* BaTiF₆ [R-3m, no. 166], +1.2% uniaxial strain along [11-20]: DFT (r2SCAN) unit-cell parameter a 7.407 Å, lattice constant c 7.210 Å, ρ_calc 4.317 g cm⁻³, mean nearest-neighbour distance 1.983 Å, min. Ti–1NN distance 1.871 Å, longest Ti–X distance (X = first-shell neighbor) 1.873 Å; vs experiment: unstrained BaTiF6 (BaSiF6 type, R-3m): a = 7.368, c = 7.252 Å
* In4BAs2PSb2 [Cm], -1.6% biaxial strain in the (001) plane: DFT (r2SCAN) (remark: without LO-TO splitting) top zone-centre optical mode 576 cm⁻¹
* InGa₂Sb₃ [C222₁, no. 20]: r2SCAN+rVV10 computed smallest direct gap 0.183 eV
* Hg₃Zn₂Te₅ [Imm2, no. 44]: DFT (r2SCAN) volume per atom 32.5 Å^3/atom